crystal; symmetry; theory; result
Eu2GeB2O8; Pbcn, orthorhombic; DFT (r2SCAN); "V_zz(Ge) -5.34 ×10²¹ V/m²; Ge-site field-gradient asymmetry parameter 0.31; absolute value of the nuclear quadrupole coupling constant of germanium 25.3 MHz; highest-frequency Ge NQR line 4.18 MHz; V_zz(B) -0.52 ×10²¹ V/m²; B-site field-gradient asymmetry parameter 0.40"
FeVAsO6; P42nm, tetragonal; r2SCAN+U; "V_zz(Fe) -1.81 ×10²¹ V/m²; Fe-site field-gradient asymmetry parameter 0.94; V_zz(V) 8.91 ×10²¹ V/m²; V-site field-gradient asymmetry parameter 0.18; absolute value of the nuclear quadrupole coupling constant of vanadium 11.2 MHz; highest-frequency V NQR line 2.39 MHz"
BaSr2Ir; Cmcm, orthorhombic; r2SCAN+rVV10; "V_zz(Ba) 3.15 ×10²¹ V/m²; Ba-site field-gradient asymmetry parameter 0.62; absolute value of the nuclear quadrupole coupling constant of barium 18.0 MHz; highest-frequency Ba NQR line 9.54 MHz; V_zz(Sr) 2.97 ×10²¹ V/m²; Sr-site field-gradient asymmetry parameter 0.05"
HgAl2Cl8; C2/c, monoclinic; r2SCAN+rVV10; "V_zz(Al) -1.76 ×10²¹ V/m²; Al-site field-gradient asymmetry parameter 0.21; absolute value of the nuclear quadrupole coupling constant of aluminum 6.23 MHz; highest-frequency Al NQR line 1.85 MHz"